Simulation summary

NiRh3As2 in P-4m2 | DFT-r2SCAN | magnetic moment per atom 0.0 μ_B/atom
Tl3NbS4 in I-43m | r²SCAN+rVV10 | magnetic moment per atom 0.0 μ_B/atom
CuGaI2 in P3m1 | HSE06+D3 | magnetic moment per atom 0.0 μ_B/atom
K2NiF4-type Ba2ZrO4 | DFT-r2SCAN | magnetic moment per atom 0.0 μ_B/atom
Y3SbAs2 in P-3m1 | r²SCAN+rVV10 | magnetic moment per atom 0.0 μ_B/atom
Re2Si in I4/mmm | DFT-r2SCAN | magnetic moment per atom 0.0 μ_B/atom
FeAsO4 in I-4 | r²SCAN+U | magnetic moment per atom 0.0 μ_B/atom
LiBe4AlN4 in C2/m | DFT-r2SCAN | magnetic moment per atom 0.0 μ_B/atom
Mo4Sb in P4/nmm | DFT-r2SCAN | magnetic moment per atom 0.0 μ_B/atom
Er2MgCo2 in Cmmm | DFT-r2SCAN (remark: 4f moments left out) | magnetic moment per atom 0.0 μ_B/atom
RaCuN in P4/mmm | r²SCAN+rVV10 | magnetic moment per atom 0.0 μ_B/atom
Sm5AgS8 in I-4 | DFT-r2SCAN (remark: 4f moments left out) | magnetic moment per atom 0.0 μ_B/atom
sodium metatantalate (NaTaO3) in R-3 | DFT-r2SCAN | magnetic moment per atom 0.0 μ_B/atom
1T-tantalum disulphide in P-3m1 | rev-vdW-DF2 | magnetic moment per atom 0.0 μ_B/atom
KBa2PdH5 in I4/mcm | DFT-r2SCAN | magnetic moment per atom 0.0 μ_B/atom
Ta2NbBi in P4/nmm | r²SCAN+rVV10 | magnetic moment per atom 0.0 μ_B/atom
NaBa2VO5 in P21/m | r²SCANh | magnetic moment per atom 0.0 μ_B/atom
DyBeSi in P63/mmc | DFT-r2SCAN (remark: 4f moments left out) | magnetic moment per atom 0.0 μ_B/atom
Cd2Br3Cl in R-3m | r²SCAN+rVV10 | magnetic moment per atom 0.0 μ_B/atom
KAs4O6Cl in P6/mmm | HSE06+D3 | magnetic moment per atom 0.0 μ_B/atom
YbSi2 in I41/amd | r²SCAN+rVV10 | magnetic moment per atom 0.0 μ_B/atom
Li2Be3S4 in P-4m2 | DFT-r2SCAN | magnetic moment per atom 0.0 μ_B/atom
antiperovskite Ni3CdN | DFT-PBE | magnetic moment per atom 0.0 μ_B/atom
Pd2CuSb in Fm-3m | DFT-PBE | magnetic moment per atom 0.0 μ_B/atom